According to GFN1-xTB (tight binding), ordered Ge0.2Si0.8C [P3m1] (remark: without LO-TO splitting) has a top optical phonon of 767 cm-1.
According to PBE, ordered ZnSe0.5Te0.5 [P3m1] (remark: doubtful: it includes the strain energy of another functional's geometry) has an energy of formation of -0.54 eV/atom.
At the revPBE+D3 level, ordered Ga0.5Al0.5As [Pmc21] shows a computed band gap of 1.04 eV.
According to vdW-DF, HfMoPt8 [P-1] (+1.2% uniaxial strain along [001]) has a volume of 16.7 Å³/atom.